First-principles data

Crystal & Space group & System & Theory & Remark & Result \\
\hline
chlorine-covered germanium (001) 2×1 surface & - & reaction PH3(g) + Cl* → PH2* + HCl(g) (exchange with a surface group; the two bonds swap partners) at a surface Ge atom, cell cross-section 2.56 nm² parallel to the surface & transition-state theory on rev-vdW-DF2//r2SCAN+rVV10 & not checked against measurements & log10 of the reaction rate per free site in s⁻¹ from the gas at 1 Torr and 300 °C -1.1; log10 of the reaction rate per free site in s⁻¹ from the gas at 1 Torr and 400 °C -0.6; log10 of the reaction rate per free site in s⁻¹ from the gas at 1 Torr and 500 °C -0.2 \\
monoclinic ZrO2 & P21/c & Al on Zr's site next to N on O's site, charge +1, spin 1/2, on the O site with 3 Zr at a mean 2.09 Å, about C1 symmetry, nucleus: N with 1 O at 1.39 Å, 1 Al at 1.93 Å and 1 Zr at 2.24 Å, part of the defect and with the most spin & r2SCAN on HSE06 geometries & this charge is never the stable one & quadrupolar coupling constant C$_Q$ for nitrogen-14 -6.50 MHz; Voronoi atomic spin population ρ 0.778 electrons \\
ordered Hf$_{0.5}$Zr$_{0.5}$O$_2$ & Pc, No. 7 & carbon-yttrium pair (C$_\text{O}$–Y$_\text{Zr}$), polar orthorhombic phase, alternating Hf/Zr (001) layers, charge state +1, O site coordinated by 2 Zr (2.04–2.16 Å) and 1 Hf (2.13 Å) & DFT-r2SCAN & such values missed their lab check, which had only other elements & Zr 3d E$_B$(defective) − E$_B$(pristine) in the initial-state picture for an atom 3.0 Å from the defect centre 0.26 eV \\
monoclinic Ga$_2$O$_3$ & - & substitutional bismuth impurity at the gallium site (Bi$_\text{Ga}$), 6-fold O-coordinated Ga site, mean distance 2.00 Å, total magnetic moment 0 μB for q = +2 and 1 μB for q = +1 & r2SCAN + one-dimensional multiphonon theory with HSE06 coupling & from an extrapolated curve; such values missed their lab check badly, and real capture can be far faster & direct NMP electron capture cross section, 300 K, charge state +2 5.5e-14 cm² \\
α-Al$_2$O$_3$ & - & germanium-zirconium pair (Ge$_\text{Al}$–Zr$_\text{Al}$), charge -1, spin 1/2, about C3 symmetry, nucleus: Al with 6 O at 1.79 to 1.99 Å, 2.99 Å from the atom with the most spin, mean of 3 alike & DFT-HSE06 & the isotropic part lacks core polarization & isotropic hyperfine parameter a for ²⁷Al 4.10 MHz; b(²⁷Al) = (A$_∥$ − A$_{iso}$)/2 0.41 MHz \\
Mo(110)/a-Al$_2$O$_3$/Mo(110) & - & Al atom (bonded to 4 O at 1.83 to 2.01 Å and 2 Mo at 2.80 to 3.14 Å; 2.4 Å into the amorphous Al2O3 from the electrode's outer plane) in a stack & PBEsol ΔSCF on r2SCAN geometries & atoms' shifts narrowly missed their lab check; one small model of the interface; the stack has a lower, rebuilt form; the oxide's binding energies are probably too high & Al 2p BE (vs. E$_F$, calibrated to one measured line) 74.22 eV \\
the sublimation Au2(C10H17N2)2(s) → Au2(C10H17N2)2(g) (C10H17N2 has SMILES CC1(C)CC2CC(C)(C)[N-]C2=N1) & - & molecular crystal, space group Pbca, 4 formula units per primitive cell & PBE0-D4//rev-vdW-DF2 & the same calculation in rev-vdW-DF2 missed its lab check on differences between like compounds & ΔH$_{subl}$ at T = 298 K 143.8 kJ mol⁻¹ \\
Re & P6$_3$/mmc, No. 194 & free-standing (0001) slab, 1.34 nm thick,, 6-layer slab at 300 K, current in the [11-20] direction, from site projections within atomic spheres & DFT-r2SCAN & - & G$_{layer}$/G$_{total}$ (ballistic, layer 1 from the top) 19.9 %; G$_{layer}$/G$_{total}$ (ballistic, layer 2 from the top) 14.1 %; G$_{layer}$/G$_{total}$ (ballistic, layer 3 from the top) 16.0 % \\
NTa$_2$ & P-3m1, No. 164 & free-standing wire, 0.58 nm across and running along [2-1-10],, 6 atoms per unit cell, composition Ta$_4$N$_2$ & PBEsol on rescaled r2SCAN geometries & - & highest atom-resolved magnetic moment 0.51 Bohr magnetons; minimum atomic magnetic moment m$_{min}$ (negative when opposite to the largest moment) 0.00 Bohr magnetons; Σμ_i over all atoms in the 6-atom cell 1.16 Bohr magnetons \\
the aqueous cleavage of the Si-Si bond of SiF3-SiH2CH3 (a cluster model of carbon-doped silicon) by water & - & 3 further explicit waters, in pure water, associative path & r2SCAN-D4/SMD//B3LYP-D4 & this method missed its lab check; a lower path may exist & activation free energy at 25 °C (largest rise from the reactants or any earlier minimum) 110.6 kJ mol⁻¹; log10 of the Eyring rate constant per bond (s⁻¹) in pure water at 25 °C -6.6 \\
single Pt adatom on monolayer h-BN under 1.5% of biaxial tension & - & - & rev-vdW-DF2 & the same calculation in r2SCAN+rVV10 missed its lab check on metal adatoms & adatom binding energy relative to the free atom (negative = bound) -1.903 eV \\
monoclinic HfO2 & P21/c & interstitial W, net spin 0 μB at charge 0 and 1 μB at charge -1 & HISS & the spin is unsure; a lower electronic state was found; such values missed their lab check & E$_{rel}$ (q = 0, from the q = -1 geometry) 1.11 eV; Huang-Rhys parameter for charge state 0, from the relaxed geometry of charge state -1 37; effective phonon energy at charge 0, 0/-1 configuration coordinate 24 meV; effective phonon energy at charge -1, 0/-1 configuration coordinate 23 meV \\
a-Zn$_2$SiO$_4$ & - & reaction Si-O + NH3 → Si-NH2 + H-O of one molecule with one Si-O bond, for cleavage of one typical Si–O bond of length 1.64 Å, Si center bound to 4 O, departing O bound to 1 Si and 2 Zn, angles at O of 121° and 125° to the bond & rev-vdW-DF2 on r2SCAN+rVV10 geometries & barely checked against measurements; a learned potential made the glass; other bonds change too; probably about 0.2 eV too low, to judge by coupled cluster on molecules; the search is unsure in glasses with a metal; the highest of 2 saddles; a higher saddle may lie on the way & ΔE‡ (relative to the separated gas molecule and glass) 2.46 eV \\
amorphous In-Ga-Zn oxide (In:Ga:Zn = 5:1:6) & - & Zn atom (bonded to 4 O; 3.09 Å from the defect) at an O vacancy holding two H (charge +2; as one H on metal and a hydroxyl; the missing O was bonded to 2 In and 1 Ga; nearest metals Ga at 1.8 Å, In at 2.3 Å, In at 2.4 Å, Zn at 3.4 Å and Zn at 3.7 Å) & LAK on r2SCAN geometries & such values missed their lab check; a learned potential made the glass & ⁶⁷Zn quadrupole coupling constant (C_Q) 27.5 MHz \\
Co & Fm-3m, No. 225 & close-packed step with a triangular microfacet (type B) between (111) terraces, average over 9-fold coordinated Co atoms (neighbors within 2.94 Å) on the stepped (553) surface with 9.2 Å wide terraces and unreconstructed single-layer steps & DFT-PBEsol & - & displacement u$_⊥$ from the bulk lattice site (normal to the vicinal plane, positive outwards) -0.04 Å; average bond length change relative to bulk -1.0 %; ε$_d$ − E$_F$ (occupied states only) -2.09 eV; on-site magnetic moment m 1.71 Bohr magnetons \\
O-covered Ir(111) (0.25 ML, fcc sites, 2×2) & - & Si atom (bonded to 4 Br, and to O and Ir of the surface) of intact adsorbed SiBr4, θ = 0.98 nm⁻² & PBEsol ΔSCF on r2SCAN+rVV10 geometries & its lab check passed, but had no case like this; at best metastable, as a reacted form is lower & Si 2p3/2 binding energy (referenced to the Fermi level, calibrated to one measured line) 101.33 eV \\
A-type La$_2$O$_3$ & - & hafnium-vacancy pair (Hf$_\text{La}$–Vac$_\text{O}$), charge 0, spin 1/2, on the O site with 4 La at a mean 2.39 Å, about Cs symmetry, nucleus: O with 1 Hf at 2.04 Å and 3 La at 2.38 to 2.47 Å, 2.45 Å from the atom with the most spin, mean of 2 alike & r2SCAN on HSE06 geometries & this charge is never the stable one; in a test radical the isotropic part was over 25% off the all-electron value & ¹⁷O hyperfine coupling (A$_{xx}$ + A$_{yy}$ + A$_{zz}$)/3 -2.82 MHz; uniaxial hyperfine constant b of the oxygen-17 nucleus (A∥ = a + 2b) -3.65 MHz \\
cubic In$_2$O$_3$ & - & nitrogen-titanium pair (N$_\text{O}$–Ti$_\text{In}$), charge +3, spin 1/2, on the In site with 6 O at a mean 2.19 Å, about C1 symmetry, nucleus: Ti with 5 O at 1.94 to 2.00 Å and 1 N at 1.97 Å, part of the defect, 1.97 Å from the atom with the most spin & DD-PBE0 on HSE06 geometries & - & Voronoi atomic spin population ρ -0.023 electrons \\
In-Ga-Zn oxide (amorphous, 2:3:1 metal atomic ratio) & - & In atom (with a share of the trapped electrons; neighbours O at 2.13, 2.20, 2.37 and 2.42 Å; nearest metal Zn at 2.82 Å; 5.24 Å from the defect) at interstitial H (charge -1; as a hydroxyl; nearest metals Ga at 2.5 Å, In at 2.7 Å, In at 2.8 Å, In at 3.0 Å and Ga at 3.0 Å) & HSE06 on r2SCAN geometries & such values missed their lab check, which had only other elements; a learned potential made the glass; it may ionize in a larger cell; metals trap two of the electrons, and in HSE06 such forms are almost never as stable as charge +1 & ¹¹⁵In quadrupolar coupling constant C_Q -287 MHz; electric field gradient asymmetry parameter 0.34 \\
Al$_3$Nb & I4/mmm, No. 139 & vacancy-mediated manganese diffusion, substitutional on the Al site, paired with V_Al & optB86b-vdW on r2SCAN geometries & not checked against measurements & E$_b$(solute–vacancy), with E$_b$ > 0 for attraction -0.08 eV \\
alpha-Si3N4 & P31c & Gd on Si's site, on the 6c site with 4 N neighbours at a mean 1.74 Å, with the pure elements as reservoirs & DFT-HSE06 & an unsure finite-size correction; the guest's 4f shell is frozen; not checked against measurements & defect formation energy of the -5 charge state for E$_F$ at the valence band edge 28.66 eV \\
cubic O$_3$Y$_2$ & - & substitutional iron impurity at the yttrium site (Fe$_\text{Y}$), 6-fold O-coordinated Y site, mean distance 2.28 Å, total magnetic moment 4 μB for q = -1 and 3 μB for q = -2, metastable configuration for q = -1 & DFT-r2SCAN & from an extrapolated curve; such values missed their lab check & E$_{rel}$ (q = -2, from the q = -1 geometry) 1.15 eV; Huang-Rhys parameter for charge state -2, from the relaxed geometry of charge state -1 32 \\
Si$_3$Ti$_5$ & P6$_3$/mcm, No. 193 & chromium diffusing interstitially & DFT-r2SCAN & not checked against measurements; too small to resolve in some methods & migration energy along [001] 0.44 eV; barrier to long-range 3D migration 2.41 eV \\
a-InGaZnO$_4$ & - & reaction Zn-O + NH3 → Zn-NH2 + H-O of one molecule with one Zn-O bond, at one 1.95 Å bond picked for a low transition state and for a low product, with the attacked Zn bonded to 4 O, and the leaving O to 2 Zn, 1 Ga and 1 In at angles of 90°, 104° and 157° to the bond & r2SCAN+rVV10 & a learned potential made the glass; other bonds change too; the attacked bond doesn't fully break & reaction-energy zero-point correction ΔZPE (free gas and pristine glass as reference) 0.09 eV \\
rutile O$_2$Sn & - & substitutional manganese impurity at the tin site (Mn$_\text{Sn}$), charge state 0, 3 unpaired spins & HSE06 (partly with r2SCAN force constants) + T-matrix & not checked against measurements; leaves out scattering by the defect's spin or reorientation & ν$_{res}$, lowest resonant scattering frequency of phonons, sharp or broad, from phase shifts 4.4 THz \\
[Sn(NH$_3$)(H$_2$O)$_4$]2+ cation in aqueous media & - & roughly square pyramidal, singlet & B3LYP-D4/C-PCM with no outer waters & - & bond distance between Sn and the ammonia nitrogen 2.301 Å; r$_{min}$(Sn–O$_{water}$) 2.450 Å; longest Sn–O(aqua) distance 2.607 Å \\
single Br atom on free-standing monolayer 1H-WSe$_2$ with two Se vacancies, one per face, as close together as possible & - & where the atom lands & HSE06-D3(BJ) on r2SCAN+rVV10 geometries & - & net spin moment 1 Bohr magnetons; largest absolute site moment pointing against the main moment, in its PAW sphere 0.08 Bohr magnetons; maximum atomic magnetic moment, absolute value integrated over the PAW sphere 0.48 Bohr magnetons; calculated occupied–unoccupied gap at the Brillouin-zone centre (79-atom periodic sheet) 1.06 eV \\
NbSi$_2$ & P6$_2$22, No. 180 & vacancy-mediated cobalt diffusion, substitutional on the Si site, paired with V_Si & RPBE on r2SCAN geometries & not checked against measurements; activation energies built on it missed their lab check & migration energy along [001] 0.78 eV; upper limit on the migration energy for diffusion in all three dimensions 1.10 eV; maximum saddle-point energy of the dopant-moving jumps, with the lowest dopant–vacancy pair as zero 0.78 eV \\
splitting of surface-bound Si$_2$Cl$_6$ into surface-bound SiCl$_2$SiCl$_3$ and one chlorine adatom on the Si termination of C54-TiSi$_2$(111) precovered with C$_6$H$_6$ at an areal density of 1.7 nm⁻² & - & 1.82 nm² of surface per periodic cell & harmonic transition-state theory on RPBE//rev-vdW-DF2 & may be too fast, as any rise to the separated fragments isn't counted; the reactant is unbound in this method, so this means little & log10 k$_{fwd}$ (s⁻¹) at 200 °C 3.9; log10 k$_{fwd}$ (s⁻¹) at 300 °C 5.3; log10 k$_{fwd}$ (s⁻¹) at 400 °C 6.4 \\
outward diffusion of F at the Si-terminated ZrSi2(021) surface & - & axes c < a < b, 1.6 F atoms/nm², from its most stable site up to 2.58 Å deep to that on the surface & rev-vdW-DF2 + harmonic transition-state theory & not checked against measurements & base-10 logarithm of the rate constant in s⁻¹ at 200 °C 8.4; base-10 logarithm of the rate constant in s⁻¹ at 300 °C 9.2; base-10 logarithm of the rate constant in s⁻¹ at 400 °C 9.7 \\
the aqueous oxidation of the Ge-Ge bond of Ge(GeH3)2(OH)-GeH3 (a cluster model of germanium) by H2O2 with HF & - & 3 further explicit waters, etchant at 1 mol/L, its parts already together, multistep oxidation & ωB97M-V/SMD//B3LYP-D4 & this method missed its lab check; no saddle was found, so a constrained structure stands in for it & E$_{el}$(TS1) − E$_{el}$(separated reactants) for Ge–O bond formation with H transfer 3.5 kJ mol⁻¹ \\
a-InGaO (In:Ga = 3:1) & - & In atom (with a share of the trapped electrons; neighbours O at 2.13, 2.18, 2.21 and 2.23 Å; nearest metal In at 2.81 Å; 3.61 Å from the defect) at an O vacancy holding one H (charge -1; as H on metal; the missing O was bonded to 4 In; nearest metals In at 2.0 Å, In at 2.3 Å, In at 2.3 Å, In at 2.3 Å and In at 3.6 Å) & DFT-r2SCAN & a learned potential made the glass; it may ionize in a larger cell; metals trap two of the electrons, and in HSE06 such forms are almost never as stable as charge +1 & s-electron gain inside the atomic sphere vs. the same atom with no defect 0.10 \\